First-principles data

* amorphous Si3N4 with 4.3 NH2 and 4.3 NH per nm², N atom (bonded to 2 C and Zr; one of 2 alike) of intact adsorbed ZrCp(NMe2)3, coverage 0.86 per nm²: PBEsol ΔSCF on r²SCAN+rVV10 geometries (remark: its lab check passed, but had no case like this; one small patch, and a learned potential made the glass; the surface is metastable, as it has a lower form; partly dissociated, with a bond stretched by over 18%; a bond of the surface opens) core-level N 1s binding energy (from the vacuum level of the adsorbate-free surface, calibrated to one measured line) 402.49 eV, core-level N 1s binding-energy shift (relative to the substrate's own line) 1.32 eV